Calculated properties

Formula & Case & Method & Remark & Result \\
\hline
the reaction Ti(CH3CH(CH2)CH3)I3* + H* → TiI3* + CH3CH(CH3)CH3* on Al-terminated γ-TiAl(110) & - & harmonic transition-state theory on r2SCAN+rVV10//rev-vdW-DF2 & the same calculation in rev-vdW-DF2 missed its lab check on barriers; the energy of spin polarization is rev-vdW-DF2's; a lower path, on which other bonds change too, may exist; the slab's lower magnetic state isn't used & log₁₀(k$_1$/s⁻¹), forward step, per site with θ = 1 for each adsorbed reactant, T = 200 °C -2.9; log₁₀(k$_1$/s⁻¹), forward step, per site with θ = 1 for each adsorbed reactant, T = 300 °C 0.1; log₁₀(k$_1$/s⁻¹), forward step, per site with θ = 1 for each adsorbed reactant, T = 400 °C 2.3; log10 of the reverse reaction rate per site in s⁻¹ at unit coverages and 300 °C -2.5 \\
the reaction Ta(NH3)Br3* → Ta(HBr)(NH2)Br2* on N-terminated ε-TaN(10-11) & - & harmonic transition-state theory on rev-vdW-DF2 & this method missed its lab check on barriers; only an estimate, as no saddle converged & 200 °C forward rate constant, log10(k/s⁻¹) -6.2; 300 °C forward rate constant, log10(k/s⁻¹) -2.9; 400 °C forward rate constant, log10(k/s⁻¹) -0.7; log₁₀ of the backward rate constant k$_b$ (s⁻¹) at 300 °C 9.3 \\
the reaction CHNC* → CH* + CN* on Co/Si-terminated CoSi(100) & - & harmonic transition-state theory on RPBE//rev-vdW-DF2 & - & 200 °C forward rate constant, log10(k/s⁻¹) 4.1; 300 °C forward rate constant, log10(k/s⁻¹) 5.8; 400 °C forward rate constant, log10(k/s⁻¹) 7.0; log10 of the reverse reaction rate per site in s⁻¹ at unit coverages and 300 °C 4.6 \\
the reaction N(CH3)3* + O* → CH3N(CH2)CH3* + OH* on W(110) & - & harmonic transition-state theory on optB88-vdW//rev-vdW-DF2 & the same calculation in rev-vdW-DF2 missed its lab check on barriers & log₁₀(k$_1$/s⁻¹), forward step, per site with θ = 1 for each adsorbed reactant, T = 200 °C -2.1; log₁₀(k$_1$/s⁻¹), forward step, per site with θ = 1 for each adsorbed reactant, T = 300 °C 0.4; log₁₀(k$_1$/s⁻¹), forward step, per site with θ = 1 for each adsorbed reactant, T = 400 °C 2.2; log10 of the reverse reaction rate per site in s⁻¹ at unit coverages and 300 °C 5.2 \\
MoO$_2$Cl$_2$* → MoO$_2$Cl* + Cl* on Mo(110) precovered with 7.1 CH$_3$/nm² & supercell area of 1.12 nm² & harmonic transition-state theory on RPBE//rev-vdW-DF2 & the layer rearranges into a higher form than its reference, and a lower one may exist; may be too fast, as any rise to the separated fragments isn't counted & 200 °C forward rate constant, log10(k/s⁻¹) 11.6; 300 °C forward rate constant, log10(k/s⁻¹) 11.8; 400 °C forward rate constant, log10(k/s⁻¹) 11.9; decadic logarithm of the reactive sticking coefficient at 300 °C in the absence of blocking by the layer -6.5 \\
O-transfer step from adsorbed CFO to the Ru(0001) surface, CFO* → CF* + O* & - & harmonic transition-state theory on RPBE//rev-vdW-DF2 & - & 200 °C forward rate constant, log10(k/s⁻¹) -0.8; 300 °C forward rate constant, log10(k/s⁻¹) 1.6; 400 °C forward rate constant, log10(k/s⁻¹) 3.2; log10 of the reverse reaction rate per site in s⁻¹ at unit coverages and 300 °C -4.5 \\
reaction Ir(EtCp)(cod)* → Ir(cyclo[C(CHCH3)CHCHCHCH])(cod)* + H* on Si-terminated IrSi(011) (axes b < a < c) & cod: 1,5-cyclooctadiene & harmonic transition-state theory on optB88-vdW//rev-vdW-DF2 & the same calculation in rev-vdW-DF2 missed its lab check on barriers; the barrier may be too low, as DFT didn't follow the whole path; the barrier may be far too high, as the path may not begin at the reactant's lowest pose & 200 °C forward rate constant, log10(k/s⁻¹) 3.1; 300 °C forward rate constant, log10(k/s⁻¹) 4.8; 400 °C forward rate constant, log10(k/s⁻¹) 6.0; log10 of the reverse reaction rate per site in s⁻¹ at unit coverages and 300 °C -3.9; log10 of the reaction probability per incident gas molecule at 300 °C -1.3 \\
H atom transfer from adsorbed SiH$_3$CH$_3$ to the Si-terminated CoSi$_2$(111) surface, leaving SiH$_2$CH$_3$* & - & harmonic transition-state theory on RPBE//rev-vdW-DF2 & the reactant is unbound in this method, so this means little & 200 °C forward rate constant, log10(k/s⁻¹) 6.5; 300 °C forward rate constant, log10(k/s⁻¹) 7.4; 400 °C forward rate constant, log10(k/s⁻¹) 8.1 \\
H-H bond scission in adsorbed H$_2$ to give 2 H* on Ir(111) precovered by 13.6 F nm⁻² & supercell area of 1.03 nm² & harmonic transition-state theory on r2SCAN+rVV10//rev-vdW-DF2 & the same calculation in rev-vdW-DF2 missed its lab check on clean surfaces' barriers & 200 °C forward rate constant, log10(k/s⁻¹) 9.4; 300 °C forward rate constant, log10(k/s⁻¹) 10.0; 400 °C forward rate constant, log10(k/s⁻¹) 10.4; log10 of the reverse reaction rate per site in s⁻¹ at unit coverages and 300 °C 10.2; decadic logarithm of the reactive sticking coefficient at 300 °C in the absence of blocking by the layer 0.0 \\
reaction Mo(N(CH3)2)3(NH2)* → Mo(N(CH3)2)2(NH2)* + N(CH3)2* on Mo/N-terminated β-Mo2N(001) & - & harmonic transition-state theory on optB88-vdW//rev-vdW-DF2 & the same calculation in rev-vdW-DF2 missed its lab check on barriers; the barrier may be too low, as DFT didn't follow the whole path & 200 °C forward rate constant, log10(k/s⁻¹) 4.8; 300 °C forward rate constant, log10(k/s⁻¹) 6.0; 400 °C forward rate constant, log10(k/s⁻¹) 6.9; log10 of the reverse reaction rate per site in s⁻¹ at unit coverages and 300 °C 3.3 \\
conversion of surface-bound cyclo[CH(O)CH$_2$CHCHCHCHCH$_2$CH] to cyclo[C(O)CH$_2$CHCHCHCHCH$_2$CH] by O adatoms, with OH* as co-product, on Cu(111) & - & harmonic transition-state theory on rev-vdW-DF2 & this method missed its lab check on barriers & log₁₀(k$_1$/s⁻¹), forward step, per site with θ = 1 for each adsorbed reactant, T = 200 °C 2.3; log₁₀(k$_1$/s⁻¹), forward step, per site with θ = 1 for each adsorbed reactant, T = 300 °C 4.4; log₁₀(k$_1$/s⁻¹), forward step, per site with θ = 1 for each adsorbed reactant, T = 400 °C 5.9; log10 of the reverse reaction rate per site in s⁻¹ at unit coverages and 300 °C -4.8 \\
elementary step Ti(CH$_3$)(NH$_2$)Cl$_3$* → Ti(NH$_2$)Cl$_3$* + CH$_3$* on TiN(100) with mixed N/Ti termination & - & harmonic transition-state theory on rev-vdW-DF2 & this method missed its lab check on barriers & 200 °C forward rate constant, log10(k/s⁻¹) 1.0; 300 °C forward rate constant, log10(k/s⁻¹) 2.9; 400 °C forward rate constant, log10(k/s⁻¹) 4.2; log10 of the reverse reaction rate per site in s⁻¹ at unit coverages and 300 °C -1.3 \\
H atom transfer from adsorbed CH$_3$CH(CH$_3$)CH$_3$ to the Al-terminated RuAl(100) surface, leaving CH$_3$CH(CH$_2$)CH$_3$* & - & harmonic transition-state theory on rev-vdW-DF2 & this method missed its lab check on barriers & 200 °C forward rate constant, log10(k/s⁻¹) -2.2; 300 °C forward rate constant, log10(k/s⁻¹) 0.2; 400 °C forward rate constant, log10(k/s⁻¹) 1.9; log10 of the reverse reaction rate per site in s⁻¹ at unit coverages and 300 °C 1.0; log10 of the reaction probability per incident gas molecule at 300 °C -11.9 \\
H-transfer step from adsorbed BH$_3$ to the Ni(111) surface, BH$_3$* → BH$_2$* + H* & - & harmonic transition-state theory on rev-vdW-DF2 & this method missed its lab check on barriers & 200 °C forward rate constant, log10(k/s⁻¹) 11.6; 300 °C forward rate constant, log10(k/s⁻¹) 11.9; 400 °C forward rate constant, log10(k/s⁻¹) 12.2; log10 of the reverse reaction rate per site in s⁻¹ at unit coverages and 300 °C 10.5; log10 of the reaction probability per incident gas molecule at 300 °C 0.0 \\
formation of surface-bound C$_6$H$_6$ and H from adsorbed cyclo[CH$_2$CHCHCHCHCH] on Rh(111) & - & harmonic transition-state theory on RPBE//rev-vdW-DF2 & - & 200 °C forward rate constant, log10(k/s⁻¹) 9.3; 300 °C forward rate constant, log10(k/s⁻¹) 10.0; 400 °C forward rate constant, log10(k/s⁻¹) 10.4; log10 of the reverse reaction rate per site in s⁻¹ at unit coverages and 300 °C 5.0 \\
the reaction SiF2I2* → SiF2I* + I* on Si-terminated NbSi2(10-12) & - & harmonic transition-state theory on rev-vdW-DF2 & this method missed its lab check on barriers; the saddle is mainly another motion than the bond's breaking & 200 °C forward rate constant, log10(k/s⁻¹) 11.1; 300 °C forward rate constant, log10(k/s⁻¹) 11.4; 400 °C forward rate constant, log10(k/s⁻¹) 11.5; log10 of the reverse reaction rate per site in s⁻¹ at unit coverages and 300 °C -3.0; log10 of the reaction probability per incident gas molecule at 300 °C -1.2 \\